Computed values

ordered Hf0.5Zr0.5O2 [#7], N-Ta pair (N_{O}–Ta_{Hf}), polar ortho. phase, Hf and Zr (001) planes stacked alternately, O site of coordination number 4, net charge 0, C1 defect symmetry by r2SCAN → length of the defect's N-Ta bond 1.978 Å, net spin magnetic moment 0 Bohr magnetons